SiO2/Si3N4 stack, Si atom (bonded to 3 O at 1.65 Å; 1.3 Å from the defect's centre; 0.8 Å into the amorphous SiO2 from the interface) at an O vacancy (charge 0; 0.4 Å into the amorphous Si3N4 from the interface) in a stack / HSE06 ΔSCF (remark: atoms' shifts narrowly missed their lab check; one small model of the interface; the frozen core made Si's shifts 12% too large in test molecules) / Si 2p binding energy shift with respect to the same atom without the defect -0.74 eV
amorphous In-Ga oxide (In:Ga = 1:2), O atom (bonded to 1 In and 3 Ga; to 1 In and 2 Ga without the defect; 3.59 Å from the defect) at an O vacancy holding one H (charge -1; as H on metal; the missing O was bonded to 2 In and 2 Ga; nearest metals Ga at 1.9 Å, Ga at 2.4 Å, In at 2.5 Å, In at 2.6 Å and In at 2.7 Å) / HSE06 on r2SCAN geometries (remark: such values missed their lab check; a learned potential made the glass; metals trap two of the electrons, and in HSE06 such forms are almost never as stable as charge +1) / NQCC C_Q for ¹⁷O -2.39 MHz
Rh-Al compound RhAl (Pm-3m, cubic), freestanding 0.77-nm-thick (111)-oriented thin film, 9 atomic layers, both faces Al-terminated, 300 K, current along [1-21] / RPBE on rescaled r2SCAN geometries (remark: not checked against measurements) / width-normalised ballistic conductance for a chemical potential shift of -0.2 eV 5.96 G₀/nm / width-normalised ballistic conductance for a chemical potential shift of -0.1 eV 5.70 G₀/nm / width-normalised ballistic conductance for a chemical potential shift of +0.1 eV 5.79 G₀/nm / width-normalised ballistic conductance for a chemical potential shift of +0.2 eV 6.18 G₀/nm
clean Mo(110), reaction MoO2Cl2 → MoO2Cl* + Cl* at a full inhibitor layer of chlorotrimethylsilane (bound by SiMe3Cl → SiC3H9* + Cl*; 2.0 per nm²), 1.54 nm² cell / optB88-vdW//r2SCAN+rVV10 (remark: not checked against measurements; the inhibitors move aside, over an unknown barrier) / ΔE_r for forming the adsorbed products from the non-interacting reactants -3.93 eV
amorphous InGaZnO4 generated with a cooling rate of 270 K/ps, O atom (bonded to 2 In and 1 Ga; 2.60 Å from the defect) at an O vacancy holding one H (charge -1; as H on metal; the missing O was bonded to 2 In and 2 Ga; nearest metals Ga at 1.8 Å, Ga at 2.3 Å, In at 2.5 Å, Zn at 3.4 Å and In at 3.5 Å) / LAK on r2SCAN geometries (remark: such values missed their lab check; a learned potential made the glass; the structure isn't a minimum in HSE06; it may ionize in a larger cell; metals trap two of the electrons, and in HSE06 such forms are almost never as stable as charge +1; includes a lasting rearrangement of the glass) / NQCC C_Q for ¹⁷O 4.02 MHz
atomic H adsorbed on Al/Ni-terminated NiAl(110) precovered with 2.4 (Cp) per nm², 1.64 nm² cell / rev-vdW-DF2 (remark: the search may have missed a lower arrangement of the layer) / smallest bond length between H of the adsorbate and Ni of the surface 1.70 Å / smallest bond length between H of the adsorbate and Al of the surface 1.92 Å
aqueous conversion of [Fe(NH3)4(H2O)2]²⁺ (octahedral, quintet) to [Fe(NH3)4(H2O)2]²⁺ (octahedral, singlet) / PBE0-D3(BJ)/SMD//B3LYP-D4 with no outer waters (remark: not checked against measurements; a species may have a lower form) / standard ΔG at 25 °C 111.7 kJ mol⁻¹
electron-impact dissociative attachment of IrF(CO)3 gas forming Ir(CO)3 and F⁻ / PBE0-D3(BJ)//ωB97X-D3(BJ) (remark: not checked against measurements) / thermochemical threshold E_th(0 K) 1.31 eV
NH3-mediated hydrolytic cleavage of the Si–F bond of Si(OH)3-F in water, 3 further explicit waters, etchant at 1 mol/L, associative path / ωB97M-V/SMD//B3LYP-D4 (remark: this method missed its lab check) / ΔE_elec of the product complex vs. separated reactants -78.9 kJ mol⁻¹
clean TiN(100) surface, MoO2Cl2 adsorbed on a full inhibitor layer of hexanethiol (bound by HexSH → C6H13S* + ½ H2; 5.6 per nm²), 1.78 nm² cell / r2SCAN+rVV10 (remark: its electronic state is in doubt) / d_min(Mo_molecule–H_inhibitor) 2.96 Å / elevation of the precursor's Mo above the highest non-hydrogen atom of the undisturbed layer 3.1 Å / net QTAIM (Bader) charge of the adsorbed species -0.19 e
Co (Fm-3m, cubic), freestanding 1.8-nm-thick (111)-oriented thin film, 9 atomic layers, 300 K, current along [10-1] / DFT (PBEsol) (remark: not checked against measurements; a lower magnetic state may have been missed) / width-normalised ballistic conductance for a chemical potential shift of -0.2 eV 27.7 G₀/nm / width-normalised ballistic conductance for a chemical potential shift of -0.1 eV 28.5 G₀/nm / width-normalised ballistic conductance for a chemical potential shift of +0.1 eV 31.3 G₀/nm / width-normalised ballistic conductance for a chemical potential shift of +0.2 eV 32.4 G₀/nm
hydrogenated a-Si containing 10 atomic percent hydrogen (represented by H12Si108), one Ne atom, at one cell's bottleneck, in a ring of 8 Si atoms, centred 1.15 Å from the nearest atom of the undisturbed glass, closest contact Ne to H 2.02 Å / transition-state theory on r2SCAN+rVV10 (remark: not checked against measurements; a learned potential made the glass; the top is approximate, as no saddle converged; uncertain by an order of magnitude or more; a real film may be far more permeable) / common logarithm of that cell's permeation coefficient in mol/(m s Pa) for a dilute gas at 25 °C -51.0 / common logarithm of that cell's permeation coefficient in mol/(m s Pa) for a dilute gas at 200 °C -37.4 / common logarithm of that cell's permeation coefficient in mol/(m s Pa) for a dilute gas at 400 °C -30.5
HNMe2 adsorbed on Ru(0001), with a quarter layer of O in hcp hollows (2×2), coverage 0.99 per nm², intact / r2SCAN+rVV10 / q_ads (Bader, net) 0.15 e / Φ(with adsorbate) − Φ(without adsorbate) -1.04 eV
gaseous cyclo[CH(CH(CH3)2)CH2CH2CH(CH3)CH2CH2], 10 Pa in 100 Pa of N2 / unimolecular rate theory on ωB97M(2)//PBE0-D3(BJ) (remark: the same calculation in ωB97M-V missed its lab check on main-group rates; faster routes may be missing) / log₁₀ k_uni,tot (s⁻¹), upper bound for one-step decomposition at T = 100 °C -28.4 / log₁₀ k_uni,tot (s⁻¹), upper bound for one-step decomposition at T = 200 °C -17.8 / log₁₀ k_uni,tot (s⁻¹), upper bound for one-step decomposition at T = 300 °C -10.9 / log₁₀ k_uni,tot (s⁻¹), upper bound for one-step decomposition at T = 400 °C -6.1 / temperature at which the maximum estimate of the total one-step unimolecular dissociation rate reaches 0.01 s⁻¹ 515 °C
gaseous Zr(NMe2)2(OH), name: bis(dimethylamido)(hydroxo)zirconium / binary-encounter-Bethe (BEB) theory on Hartree-Fock orbitals with an ωB97M-V threshold (remark: not checked against measurements; Hartree-Fock's electronic state may differ from DFT's) / total EI cross section (50 eV) 20.9 Å² / total EI cross section (70 eV) 22.2 Å² / total EI cross section (100 eV) 21.7 Å² / total EI cross section (200 eV) 17.4 Å² / total EI cross section (500 eV) 10.3 Å² / total EI cross section (1000 eV) 6.25 Å²
electron-impact fragmentation of SnH3Cl gas into the cation SnH2Cl⁺ and the atomic anion H⁻ / CCSD(T)//ωB97X-D3(BJ) (remark: not checked against measurements) / thermochemical threshold E_th(0 K) 10.29 eV
dissociative electron ionisation of isolated FeI2(CO)3 (products: FeI2(CO)2, CO⁺, 2 e⁻) / r2SCAN-D4//ωB97X-D3(BJ) (remark: not checked against measurements; a ground state's spin is unsure) / thermochemical threshold E_th(0 K) 14.70 eV
P4mm BaTiO3(001) slab between two RuO2-terminated SrRuO3(001) electrodes held at the same potential, 17 cation planes thick, ending in BaO, cubic perovskite SrRuO3 strained to fit the film, abrupt single-domain model, with Ca in place of all the outermost cations at its top interface, polarized toward the top interface / r2SCAN+rVV10 (remark: not checked against measurements; sensitive to spin; sensitive to spin in the reference capacitor) / electron barrier shift ΔΦ_e at the upper interface (nonstoichiometric minus stoichiometric) 0.04 eV
gas-phase ion-pair formation e⁻ + InMeF → InMe⁺ + F⁻ + e⁻ / PBE0-D3(BJ)//ωB97X-D3(BJ) (remark: not checked against measurements) / thermochemical threshold E_th(0 K) 7.69 eV
substitutional Hf impurity at a lattice site 1.5 Å beneath the (100) surface of W / RPBE on rescaled rev-vdW-DF2 geometries (remark: the same calculation in rev-vdW-DF2 missed its lab check on pure metals) / substitution energy of Hf for W relative to bulk Hf and bulk W 0.18 eV / segregation energy relative to the equivalent site 4.6 Å below the surface (negative if this site is favored) -0.06 eV
electron-impact fragmentation of SnFBr3 gas into the cation SnFBr2⁺ and the atomic anion Br⁻ / B2GP-PLYP-D3(BJ)//ωB97X-D3(BJ) (remark: not checked against measurements) / thermochemical threshold E_th(0 K) 8.41 eV
6-atom Rh cluster on CH3-covered Si(111) with full coverage of one CH3 on each top-layer Si atom, lowest form found, unreacted with the surface / r2SCAN+rVV10 (remark: this method missed its lab check; may include a change of the surface itself; rests on an intact structure that is metastable against reacting with the surface) / formation energy per atom with respect to bulk metal 2.58 eV / mean adsorption energy per atom relative to free atoms (positive = exothermic) 3.21 eV / splitting energy into 4-atom + 2-atom adsorbed clusters 4.32 eV / splitting energy into 3-atom + 3-atom adsorbed clusters 4.31 eV
m-ZrO2, interstitial N atom, charge -2, spin 1/2, about C1 symmetry, nucleus: Zr with 7 O at 2.08 to 2.40 Å and 1 N at 2.12 Å, 2.12 Å from the atom with the most spin / PBEsol on HSE06 geometries (remark: this charge is never the stable one; the isotropic part is numerically unsure by about 3 MHz; the isotropic part lacks core polarization) / isotropic hyperfine parameter a for zirconium-91 11.7 MHz
gas-phase reaction Nb(CF3)Cl4 → NbCl4 + CF3 / PBE0-D3(BJ) (remark: not checked against measurements) / BDE_298 128.5 kJ mol⁻¹ / ΔS of reaction at T = 298 K and p = 1 bar 182 J/(mol K)